{"compound": "monoclinic ScHf3Pt4", "space_group": "Pm", "method": "r2SCAN", "mean net atomic charge of Sc from Bader analysis [e]": 1.67, "mean net atomic charge of Hf from Bader analysis [e]": 1.83, "mean net atomic charge of Pt from Bader analysis [e]": -1.79}
{"compound": "tetragonal Ni2RhInB", "space_group": "P4/mmm", "method": "r2SCAN", "mean net atomic charge of Ni from Bader analysis [e]": 0.00, "mean net atomic charge of Rh from Bader analysis [e]": -0.47, "mean net atomic charge of In from Bader analysis [e]": 0.71, "mean net atomic charge of B from Bader analysis [e]": -0.23}
{"compound": "C12H20N4O2", "space_group": "P-1", "method": "r2SCAN+rVV10", "mean net atomic charge of C from Bader analysis [e]": 0.42, "mean net atomic charge of H from Bader analysis [e]": 0.08, "mean net atomic charge of O from Bader analysis [e]": -1.22, "mean net atomic charge of N from Bader analysis [e]": -1.05}
{"compound": "rhombohedral Cu18Ga", "space_group": "R-3", "method": "r2SCAN", "mean net atomic charge of Cu from Bader analysis [e]": -0.01, "mean net atomic charge of Ga from Bader analysis [e]": 0.27}
{"compound": "monoclinic EuAgP4O12", "space_group": "P2_1/c", "method": "r2SCAN", "mean net atomic charge of Ag from Bader analysis [e]": 0.80, "mean net atomic charge of Eu from Bader analysis [e]": 2.28, "mean net atomic charge of P from Bader analysis [e]": 3.88, "mean net atomic charge of O from Bader analysis [e]": -1.55}
{"compound": "monoclinic Ca2TaMoO6", "space_group": "C2/m", "method": "r2SCAN+U", "mean net atomic charge of Ca from Bader analysis [e]": 1.61, "mean net atomic charge of Ta from Bader analysis [e]": 2.98, "mean net atomic charge of Mo from Bader analysis [e]": 1.99, "mean net atomic charge of O from Bader analysis [e]": -1.37}
{"compound": "monoclinic ZrTi2Ni3PdAs4", "space_group": "Pm", "method": "r2SCAN", "mean net atomic charge of Zr from Bader analysis [e]": 1.68, "mean net atomic charge of Ti from Bader analysis [e]": 1.43, "mean net atomic charge of Ni from Bader analysis [e]": -0.15, "mean net atomic charge of Pd from Bader analysis [e]": -0.46, "mean net atomic charge of As from Bader analysis [e]": -0.90}
{"compound": "trigonal La3Sb2Se", "space_group": "P-3m1", "method": "r2SCAN+rVV10", "mean net atomic charge of La from Bader analysis [e]": 1.58, "mean net atomic charge of Sb from Bader analysis [e]": -1.64, "mean net atomic charge of Se from Bader analysis [e]": -1.46}
{"compound": "orthorhombic SnP2O6", "space_group": "Pbca", "method": "r2SCAN+rVV10", "mean net atomic charge of Sn from Bader analysis [e]": 1.56, "mean net atomic charge of P from Bader analysis [e]": 3.87, "mean net atomic charge of O from Bader analysis [e]": -1.55}
{"compound": "Pd3Ag", "space_group": "Pmm2", "method": "r2SCAN", "mean net atomic charge of Pd from Bader analysis [e]": -0.05, "mean net atomic charge of Ag from Bader analysis [e]": 0.16}
{"compound": "triclinic FrPH", "space_group": "P1", "method": "r2SCAN+rVV10", "mean net atomic charge of Fr from Bader analysis [e]": 0.78, "mean net atomic charge of P from Bader analysis [e]": -0.20, "mean net atomic charge of H from Bader analysis [e]": -0.58}
{"compound": "monoclinic YAu6Sn", "space_group": "C2/m", "method": "r2SCAN", "mean net atomic charge of Y from Bader analysis [e]": 1.85, "mean net atomic charge of Au from Bader analysis [e]": -0.44, "mean net atomic charge of Sn from Bader analysis [e]": 0.79}
{"compound": "orthorhombic TiNbZn", "space_group": "Fmm2", "method": "r2SCAN", "mean net atomic charge of Ti from Bader analysis [e]": 0.85, "mean net atomic charge of Nb from Bader analysis [e]": -0.12, "mean net atomic charge of Zn from Bader analysis [e]": -0.73}
{"compound": "V2Mo", "space_group": "I4/mmm", "method": "r2SCAN", "mean net atomic charge of V from Bader analysis [e]": 0.40, "mean net atomic charge of Mo from Bader analysis [e]": -0.80}
{"compound": "Ba2Mg12Sn7", "space_group": "P-3", "method": "r2SCAN", "mean net atomic charge of Ba from Bader analysis [e]": 1.25, "mean net atomic charge of Mg from Bader analysis [e]": 1.47, "mean net atomic charge of Sn from Bader analysis [e]": -2.88}
{"compound": "triclinic C12H4CoS12", "space_group": "P-1", "method": "r2SCAN+rVV10", "mean net atomic charge of Co from Bader analysis [e]": 0.76, "mean net atomic charge of C from Bader analysis [e]": -0.29, "mean net atomic charge of H from Bader analysis [e]": 0.12, "mean net atomic charge of S from Bader analysis [e]": 0.18}
{"compound": "Sc4CoGa", "space_group": "C2/c", "method": "r2SCAN", "mean net atomic charge of Sc from Bader analysis [e]": 1.22, "mean net atomic charge of Co from Bader analysis [e]": -2.44, "mean net atomic charge of Ga from Bader analysis [e]": -2.42}
{"compound": "hexagonal Eu(ClO4)3", "space_group": "P6_3/m", "method": "r2SCAN", "mean net atomic charge of Eu from Bader analysis [e]": 2.28, "mean net atomic charge of Cl from Bader analysis [e]": 3.46, "mean net atomic charge of O from Bader analysis [e]": -1.05}
{"compound": "Ca3Al2Ge3", "space_group": "Pnma", "method": "r2SCAN", "mean net atomic charge of Ca from Bader analysis [e]": 1.36, "mean net atomic charge of Al from Bader analysis [e]": 1.37, "mean net atomic charge of Ge from Bader analysis [e]": -2.27}
{"compound": "cubic Na2MgIn", "space_group": "F-43m", "method": "r2SCAN", "mean net atomic charge of Na from Bader analysis [e]": 0.75, "mean net atomic charge of Mg from Bader analysis [e]": 0.83, "mean net atomic charge of In from Bader analysis [e]": -2.32}
{"compound": "cubic MnTeS", "space_group": "F-43m", "method": "r2SCAN", "mean net atomic charge of Mn from Bader analysis [e]": 1.09, "mean net atomic charge of Te from Bader analysis [e]": -0.25, "mean net atomic charge of S from Bader analysis [e]": -0.84}
{"compound": "rhombohedral Zr2Ir3Ge", "space_group": "R-3m", "method": "r2SCAN", "mean net atomic charge of Zr from Bader analysis [e]": 1.68, "mean net atomic charge of Ir from Bader analysis [e]": -1.21, "mean net atomic charge of Ge from Bader analysis [e]": 0.25}
{"compound": "triclinic C14H20Cl4N2O4U", "space_group": "P-1", "method": "r2SCAN+rVV10", "mean net atomic charge of N from Bader analysis [e]": -1.37, "mean net atomic charge of H from Bader analysis [e]": 0.14, "mean net atomic charge of U from Bader analysis [e]": 2.88, "mean net atomic charge of C from Bader analysis [e]": 0.28, "mean net atomic charge of O from Bader analysis [e]": -1.03, "mean net atomic charge of Cl from Bader analysis [e]": -0.68}
{"compound": "trigonal WMo2Te4Se2", "space_group": "P3m1", "method": "r2SCAN+rVV10", "mean net atomic charge of W from Bader analysis [e]": 0.70, "mean net atomic charge of Mo from Bader analysis [e]": 0.88, "mean net atomic charge of Te from Bader analysis [e]": -0.33, "mean net atomic charge of Se from Bader analysis [e]": -0.57}
{"compound": "triclinic C14H20N2O10", "space_group": "P-1", "method": "r2SCAN+rVV10", "mean net atomic charge of C from Bader analysis [e]": 0.64, "mean net atomic charge of H from Bader analysis [e]": 0.31, "mean net atomic charge of O from Bader analysis [e]": -1.25, "mean net atomic charge of N from Bader analysis [e]": -1.27}
{"compound": "monoclinic CoNi", "space_group": "Cm", "method": "r2SCAN", "mean net atomic charge of Co from Bader analysis [e]": 0.12, "mean net atomic charge of Ni from Bader analysis [e]": -0.12}
{"compound": "Sr2ThF8", "space_group": "I4/mmm", "method": "r2SCAN", "mean net atomic charge of Sr from Bader analysis [e]": 1.74, "mean net atomic charge of Th from Bader analysis [e]": 3.02, "mean net atomic charge of F from Bader analysis [e]": -0.81}
{"compound": "triclinic C15H12N4O2", "space_group": "P-1", "method": "r2SCAN+rVV10", "mean net atomic charge of C from Bader analysis [e]": 0.32, "mean net atomic charge of H from Bader analysis [e]": 0.25, "mean net atomic charge of O from Bader analysis [e]": -1.27, "mean net atomic charge of N from Bader analysis [e]": -1.32}
{"compound": "rhombohedral Am6HfO12", "space_group": "R-3", "method": "r2SCAN", "mean net atomic charge of Am from Bader analysis [e]": 2.17, "mean net atomic charge of Hf from Bader analysis [e]": 2.70, "mean net atomic charge of O from Bader analysis [e]": -1.31}
{"compound": "orthorhombic PrAu2In4", "space_group": "Pnma", "method": "r2SCAN", "mean net atomic charge of Pr from Bader analysis [e]": 1.44, "mean net atomic charge of Au from Bader analysis [e]": -1.24, "mean net atomic charge of In from Bader analysis [e]": 0.26}
{"compound": "tetragonal RuO2F2", "space_group": "P4_12_12", "method": "r2SCAN", "mean net atomic charge of Ru from Bader analysis [e]": 2.43, "mean net atomic charge of O from Bader analysis [e]": -0.70, "mean net atomic charge of F from Bader analysis [e]": -0.52}
{"compound": "orthorhombic RbNa2LiF4", "space_group": "Cmcm", "method": "r2SCAN", "mean net atomic charge of Rb from Bader analysis [e]": 0.88, "mean net atomic charge of Na from Bader analysis [e]": 0.89, "mean net atomic charge of Li from Bader analysis [e]": 0.90, "mean net atomic charge of F from Bader analysis [e]": -0.89}